Crystal & Space group & Case & Functional & Remark & Result \\
\hline
F-terminated monoclinic HfO$_{2}$(001) (7.6 bridging F/nm²) & - & surface F atom (bonded to 2 Hf, and to Hf of the adsorbate; 0.1 Å above the adsorbate-free surface's top heavy atom) beside intact adsorbed Hf(NMe2)4, adsorbed at an areal density of 0.95/nm² & r²SCAN ΔSCF on r²SCAN+rVV10 geometries & its lab check passed, but had no case like this; one of several forms of this termination; the surface is metastable, as it has a lower form & binding energy E$_{b}$ of the fluorine 1s level with respect to the vacuum level of the surface without adsorbates (calibrated to one measured line) 691.38 eV \\
H-covered diamond(001)-2×1 & - & neutral Ge atom on C's site, 1.01 nm² cell & ωB97M-V//r²SCAN+rVV10 & r2SCAN+rVV10 missed its lab check & energy of the atom in the sixth layer relative to the ninth layer -0.04 eV \\
one Mn adatom at the triangular-microfaceted B step of the Ag(111) surface & - & - & transition-state theory on RPBE with r²SCAN+rVV10's prefactor & the same calculation in r2SCAN+rVV10 missed its lab check on barriers & k$_{hop}$,down per path (T = 25 °C) 3.8e+06 s⁻¹; k$_{hop}$,down per path (T = 100 °C) 5.3e+07 s⁻¹; k$_{hop}$,down per path (T = 250 °C) 1.1e+09 s⁻¹; k$_{hop}$,down per path (T = 400 °C) 5.7e+09 s⁻¹ \\
added Hf atom in a-TaC & - & largest-void insertion with ionic relaxation, mean of the per-site values & r2SCAN & not checked against measurements; a learned potential made the glass; the glass settled further at some sites & E$_{sol}$ vs. bulk Hf -1.89 eV \\
Ba-doped tetragonal (P42/nmc) Hf$_{0.5}$Zr$_{0.5}$O$_{2}$ with Ba on 6.25% of cation sites and compensating vacancies on 3.12% of O sites & - & epitaxially strained to the (111) plane of the polar phase at 0% biaxial strain, in its own lowest-energy orientation, single Hf$_{15}$Zr$_{15}$Ba$_{2}$O$_{62}$ SQS & HSE06 on r²SCAN+rVV10 geometries & not checked against measurements; the tetragonal cell is distorted, and is tetragonal only on average & shift of the highest occupied level from its position in the polar Pca2_1 film, using anion alignment -0.11 eV; ΔE$_{CBM}$ vs polar Pca21 film (anion alignment) 0.11 eV \\
amorphous SiO2 with 4.1 OH per nm² & - & band of the antisymmetric C-H stretch of CH3 bonded to Si (4 modes per cell) at the reacting site after the step O-H* + SiMe3(OMe) → O-SiMe2(OMe)* + CH4, 1.5 nm² cell & PBEsol & one small patch, and a learned potential made the glass; the product may have lower forms & average length of the stretching bonds 1.103 Å \\
clean m-ZrO$_{2}$(-111) & - & O atom (bonded to C, and to Zr of the surface; O-C 1.27 Å, O-surface Zr 2.22 Å) of intact adsorbed dicobalt hexacarbonyl tert-butylacetylene, adsorbed at an areal density of 0.75/nm² & r²SCAN+rVV10 & at best metastable, as a reacted form is lower & height along the surface normal, measured from the adsorbate-free slab's topmost heavy atom 1.3 Å \\
ordered Mg$_{0.25}$Zn$_{0.75}$Se & P-43m, No. 215 & Ga$_\text{Mg}$, alloy with an ordered atomic arrangement & DD-RSH-CAM & - & d$_{NN}$(Ga–Se) at q = -1 2.60 Å; gallium displacement from the lattice site in the -1 charge state 1.59 Å \\
gas-phase dissociation Y(NMe2)2(OH)⁻ → Y(NMe2)2 + OH⁻ & - & - & ωB97M-V//ωB97X-D3(BJ) & not checked against measurements & 0 K dissociation energy 4.02 eV \\
bare Au(111) surface & - & Cl atom (in Cl3Ti; bonded to Ti; one of 3 alike) of the adsorbed product of the step TiCl4 → TiCl3* + Cl*, adsorbed at an areal density of 0.86/nm² & r²SCAN+rVV10 & the real surface's full reconstruction is left out; the product may have lower forms & internuclear distance of the chlorine-titanium bond 2.19 Å; height along the surface normal, measured from the adsorbate-free slab's topmost heavy atom 3.2 Å \\
AlN & - & (Mg$_\text{Al}$–Y$_\text{Al}$) defect complex, charge 0, spin 1/2, about Cs symmetry, nucleus: Mg with 4 N at 1.98 to 2.12 Å, part of the defect, 2.12 Å from the atom with the most spin & DD-PBE0 on HSE06 geometries & the isotropic part lacks core polarization & isotropic part of the ²⁵Mg hyperfine tensor 4.10 MHz; anisotropic ²⁵Mg hyperfine coupling constant b (A∥ = a + 2b) -0.51 MHz \\
3C-SiC & F-43m, No. 216 & Fe$_\text{Si}$, total magnetic moment 4 μB for q = 0 and 5 μB for q = -1 & DD-r²SCAN & such barriers missed their lab check, and real ones can be far lower & electron capture barrier E$_{b}$ (classical, CCD, initial charge state q = 0) 1.08 eV; nonradiative electron capture barrier in the Marcus approximation, charge state 0 before capture 1.25 eV; E$_{b}$ (Marcus), hole capture, q = -1 0.60 eV \\
atomic Cu adsorbed on Al/Cu-terminated θ-CuAl2(101) & - & - & rev-vdW-DF2 & - & d(Cu_ads–Al_surf), shortest 2.38 Å; shortest copper-copper bond from adsorbate to surface 2.57 Å \\
Al$_{2}$Au & Fm-3m, No. 225 & Mn diffusion by exchange with a vacancy, Al-substitutional, in a pair with V_Al, rich limits at Δμ$_{i}$ = 0 or zero vacancy formation energy, whichever is reached first, without other compounds & optB86b-vdW on r²SCAN geometries & the same calculation in r2SCAN missed its lab check; diffusion in real samples may be far faster & Q with thermal equilibrium vacancies (Au-rich limit) 2.00 eV; Q with thermal equilibrium vacancies (Al-rich limit) 2.67 eV \\
ordered Hf$_{0.5}$Zr$_{0.5}$O$_{2}$ & Pc, No. 7 & (F$_\text{O}$–Sc$_\text{Hf}$) defect complex, polar orthorhombic phase, Hf and Zr in alternate (001) planes, charge -2, on the O site with 2 Zr at 2.04 to 2.16 Å and 1 Hf at 2.13 Å, atom: F with 2 Zr at 2.20 to 2.25 Å, 1 Sc at 2.27 Å and 6 O at 2.53 to 2.83 Å, part of the defect & PBEsol ΔSCF on r²SCAN geometries & such values missed their lab check, which had only other elements & F 1s BE shift referenced to the fluorine-on-oxygen defect with charge +1 -0.91 eV \\
a-Al$_{2}$O$_{3}$ on a-InGaZnO$_{4}$ & - & added F atom (bonded to 1 Al at 1.76 Å and 1 In at 2.28 Å with an angle of 134°; 0.4 Å into the amorphous Al2O3 from the interface) at an O vacancy with added H and F (charge +2; 0.1 Å into the amorphous Al2O3 from the interface) in a stack & PBEsol ΔSCF on HSE06 geometries & atoms' shifts narrowly missed their lab check; one small model of the interface; includes a wider rearrangement of the stack & core-level F 1s binding energy (on a scale that puts the mean O 1s line of the amorphous Al2O3 at 531 eV, calibrated to one measured line of each element) 686.52 eV \\
gaseous Ga(SiH3)3 & - & name: tris(silyl)gallium & binary-encounter-Bethe (BEB) theory on G0W0 levels//ωB97X-D3(BJ) & this method missed its lab check & peak value of the total electron ionisation cross-section Q$_{ion}$ 18.0 Å² \\
alpha-Al2O3 & R-3c & Zr on Al's site next to Zr on Al's site, charge +1, spin 1/2, about D3 symmetry, nucleus: Zr with 6 O at 2.02 to 2.16 Å, part of the defect and with the most spin, mean of 2 alike & PBEsol on HSE06 geometries & hardly checked against measurements for such a metal; much of the isotropic part may be the PAW potential's error; the isotropic part is numerically unsure by about 3 MHz; the orbital term is left out, and may be large; the isotropic part lacks core polarization & ⁹¹Zr isotropic hyperfine coupling constant 16.4 MHz \\
the reaction SiH3* → SiH2* + H* on Si/Ti-terminated C54-TiSi2(131) (axes a < b < c) & - & - & RPBE//rev-vdW-DF2 & not checked against measurements & ΔE$_{rxn}$ (species adsorbed separately) -0.03 eV \\
the gas-phase insertion SiH(CH3)3 + GeH2 → CH3Si(CH3)2GeH3 & - & - & PBE0-D3(BJ)//ωB97X-D3(BJ) & the same calculation in ωB97M-V missed its lab check on activation energies; a lower saddle may exist & enthalpic barrier at 298 K from infinitely separated reactants along the singlet reaction path -52.0 kJ mol⁻¹ \\
amorphous In-Ga-Zn-O (In:Ga:Zn = 2:1:1) & - & Zn atom (bonded to 4 O; 3.31 Å from the defect) at an O vacancy (charge +2; the missing O was bonded to 1 In, 2 Ga and 1 Zn; nearest metals Ga at 2.1 Å, Ga at 2.3 Å, In at 2.7 Å, Ga at 3.0 Å and Zn at 3.0 Å) & r2SCAN & such values missed their lab check; a learned potential made the glass; includes a lasting rearrangement of the glass; the sign means little, as η is near 1 & ⁶⁷Zn quadrupole coupling constant (C_Q) -15.8 MHz; quadrupolar asymmetry 0.99 \\
formation of Al(C$_{2}$H$_{5}$)$_{2}$* and C$_{2}$H$_{5}$* from Al(C$_{2}$H$_{5}$)$_{3}$* on the Al/Ir-terminated (110) facet of IrAl already carrying 15.6 Ir adatoms per nm² & - & 1.02 nm² surface supercell & harmonic transition-state theory on RPBE//rev-vdW-DF2 & no saddle, as the path falls straight to the products; may be too fast, as any rise to the separated fragments isn't counted & log10 of the fraction of gas-phase collisions with the surface that lead to reaction at 300 °C 0.0 \\
perovskite BaZrO$_{3}$ with 1 In_Zr and 1 Ta_Zr substitutions in 8 formula units & - & space group P-1, lowest-energy configuration sampled, fully relaxed at zero pressure & r²SCAN+rVV10 & not checked against measurements; its symmetry isn't settled & effective number of neighbours coordinating zirconium 6; greatest distance of any Zr atom from its ideal site 0.00 Å; average distance from Ta to its bonded neighbors 1.999 Å; minimum first-shell bond length R$_{min}$ of Ta 1.963 Å; effective number of neighbours coordinating tantalum 6; greatest distance of any Ta atom from its ideal site 0.00 Å \\
amorphous HfO$_{2}$ capacitor with Ti$_{3}$AlC(001) electrodes & - & Ti atom (bonded to 1 H at 1.96 Å, 2 C at 2.07 Å and 2 Al at 2.86 to 2.99 Å; bonded to the added H; 2.2 Å into the electrode from the electrode's other outer plane) at interstitial H (4.0 Å into the electrode from the electrode's outer plane) in a stack & PBEsol ΔSCF on r²SCAN geometries & atoms' shifts narrowly missed their lab check; one small model of the interface; the stack's own moments are left out & Ti 2p CLS vs. the same atom with the defect absent -0.03 eV; initial-state term of ΔE$_{B}$(Ti 2p) relative to the same atom in the defect-free model -0.04 eV; contribution of final-state screening to the titanium 2p XPS shift compared with the same atom without the defect 0.01 eV \\
oxygen vacancy near the interface of (0001)-oriented GaN with HfO$_{2}$ & - & interface 1 between GaN (Ga face, (0001)) and amorphous HfO$_{2}$, 3.0 Å into the HfO$_{2}$, 3 Hf nearest neighbours & HSE06 & one site in one model; the defect moves or rebonds away from this site & net magnetic moment (spin only) in charge state +1 1 Bohr magnetons; R$_{min}$(Hf-Hf) across the vacancy (charge +1) 2.85 Å; highest Hirshfeld atomic spin density, on Hf, q = +1 0.36 Bohr magnetons \\
orthorhombic (Pca2_1) Hf$_{0.5}$Zr$_{0.5}$O$_{2}$(001) ferroelectric capacitor with N-terminated TiN(111) electrodes at zero bias & - & 8 cation planes thick, ordered alloy, rock-salt TiN strained to fit the film, abrupt single-domain model, polarization counted from cubic fluorite, with 1 O removed for each outermost cation at its top interface, polarized away from the top interface, planes counted from the interface that the polarization points away from & r²SCAN+rVV10 & not checked against measurements & mean cation Bader charge q$_{Bader}$ in cation plane 7 2.67 e; mean cation Bader charge q$_{Bader}$ in cation plane 8 2.59 e \\
zinc-blende InP & F-43m & Mg on In's site next to P on In's site, charge 0, C1 symmetry, local vibrational mode: the 8th highest of 12 found about its light atoms, in a phonon gap & r2SCAN & its lab check passed, but had no case like this; further local modes may be missing & mode frequency (harmonic) 208 1/cm; harmonic frequency with ²⁶Mg replacing ²⁴Mg at the defect's Mg site 207 1/cm \\
gaseous Mo(CO)5(py)⁺ & - & cation of: pentacarbonyl(pyridine)molybdenum & ωB97M-V//ωB97X-D3(BJ) & - & lowest-energy spin multiplicity 2 \\
wet-etch step in which aqueous F⁻ breaks the Si-O bond of the SiO$_{2}$ cluster model Si(OH)F$_{2}$-OSiH$_{3}$ & - & 4 additional explicit H₂O, etchant at 1 mol L⁻¹, associative reaction path & ωB97M-V/SMD//B3LYP-D4 & this method missed its lab check & relative electronic energy of the pre-reactive complex (separated reactants set to zero) -50.3 kJ mol⁻¹; ΔE$_{elec}$ of the first intermediate (adduct) vs. separated reactants -93.8 kJ mol⁻¹; TS2 electronic energy referenced to the free reactants (Si-O bond-forming step) -61.9 kJ mol⁻¹; relative electronic energy of the second intermediate (adduct, separated reactants set to zero) -73.8 kJ mol⁻¹; electronic energy of the third transition state (2 hydrogen transfers) with respect to the isolated reactants -29.2 kJ mol⁻¹; E$_{el}$(INT3, adduct) − E$_{el}$(separated reactants) -35.7 kJ mol⁻¹ \\
Ge(100)-(2×1):I with one I per dimer atom & - & etch step (*Ge)2(*GeI)GeI + H2O(g) → (*Ge)2(*GeI)Ge(OH) + HI(g) (H2O replacing I), 1.28 nm² supercell & transition-state theory on HSE06-D3(BJ)//r²SCAN+rVV10 with a CCSD(T) cluster correction & r2SCAN+rVV10 missed its lab check on barriers & base-10 logarithm of the reaction rate in s⁻¹ per unoccupied site, starting from the gaseous reactant at 1 Torr and 25 °C -17.3; base-10 logarithm of the reaction rate in s⁻¹ per unoccupied site, starting from the gaseous reactant at 1 Torr and 250 °C -9.2; base-10 logarithm of the reaction rate in s⁻¹ per unoccupied site, starting from the gaseous reactant at 1 Torr and 600 °C -4.8; decadic logarithm of the barrier-crossing rate constant in s⁻¹ from the adsorbed state at 25 °C -10.5; decadic logarithm of the barrier-crossing rate constant in s⁻¹ from the adsorbed state at 250 °C -1.0 \\
GaN & - & (O$_\text{N}$–V$_\text{N}$) defect complex, charge +1, spin 1/2, about Cs symmetry, nucleus: Ga with 3 N at 1.94 to 1.97 Å, 3.12 Å from the atom with the most spin, mean of 2 alike & PBEsol on HSE06 geometries & the isotropic part lacks core polarization & ⁶⁹Ga isotropic hyperfine coupling 613 MHz; dipolar hyperfine coupling T(⁶⁹Ga) (A∥ = A$_{iso}$ + 2T) 28.0 MHz \\
amorphous In-Ga-Zn-O (In:Ga:Zn = 3:2:1) & - & O atom (bonded to 2 In and 1 Ga; 3.05 Å from the defect) at an O vacancy holding one H (charge +1; as H on metal; the missing O was bonded to 2 In and 1 Ga; nearest metals In at 1.9 Å, In at 2.1 Å, Ga at 2.7 Å, Ga at 3.1 Å and Ga at 3.4 Å) & r2SCAN & not checked against measurements; a learned potential made the glass; without the cell's charged background, about 0.2 eV higher per unit of positive charge; with the core hole its sign may differ & O 1s XPS binding energy shift (initial-state approximation) referenced to the mean of all O sites in the defect-free film 0.02 eV; initial-state ΔBE(O 1s) vs. the same atom without the defect 0.06 eV \\